Simulation summary

cotunnite HfO2 (Pnma), interstitial Li, in the growth that favours it most / r²SCAN with HSE06 band edges / defect formation energy of the +1 charge state for E_F at the valence band edge -0.66 eV / defect formation energy of the 0 charge state for E_F at the valence band edge 4.30 eV
triclinic Sn2(SO4)3 (P-1) / r²SCAN+rVV10 / minimum sulfur–oxygen bond distance d_min 1.43 Å / minimum tin–oxygen bond distance d_min 2.02 Å
δ-GaSe (P63mc), F on Se's site, site 2a at 0 0 0.36 / r²SCAN+rVV10 with HSE06 band edges / unpaired electron number in the q = +1 state 0.00 / unpaired electron number in the q = 0 state 1 / unpaired electron number in the q = -1 state 0.00
rhombohedral HfNb3O6 (R-3), N_O, at (0.02, 0.2, 0.67), Wyckoff 18f, defect E_form minimized over allowed chemical potentials / r²SCAN with HSE06 band edges (remark: further charges may be stable) / defect formation energy of the -1 charge state for E_F at the valence band edge 2.05 eV
tetragonal YAg2Si2 (I4/mmm), isolated Ga solute atom / DFT-r2SCAN (remark: it replaces Si; with a chemical potential of -0.17 eV for the replaced atom) / ΔH_sol (elemental solute reference) -0.22 eV
sinoite (disilicon dinitride oxide), Cl_N, in the growth limit that most favours this defect / r²SCAN with HSE06 band edges / defect formation energy of the +2 charge state for E_F at the valence band edge -0.38 eV / defect formation energy of the 0 charge state for E_F at the valence band edge 5.02 eV / defect formation energy of the -1 charge state for E_F at the valence band edge 9.11 eV / defect formation energy of the -2 charge state for E_F at the valence band edge 13.68 eV / defect formation energy of the -3 charge state for E_F at the valence band edge 20.76 eV
zircon gadolinium vanadate, (101) face, Gd-terminated, with 2 O beneath / DFT-r2SCAN / E_surf 1.04 J m⁻²
trirutile lithium hexafluorogermanate, H_i / DFT-HSE06 (remark: further charges may be stable) / E(1-/1+) - E_VBM 6.34 eV / E_CBM - E(1-/1+) 2.47 eV